compound	case	method	remark	thermodynamic transition level ε(0/-1) relative to the valence band maximum of amorphous La2O3 [eV]
defect complex of an oxygen vacancy and an added fluorine atom near the a-La2O3/a-SiO2 heterointerface	0.5 Å into the amorphous La2O3 from interface 1	r²SCAN	one site in one model; a metastable level in HSE06; includes a wider rearrangement of the stack; the same calculation in HSE06 missed its lab check	1.68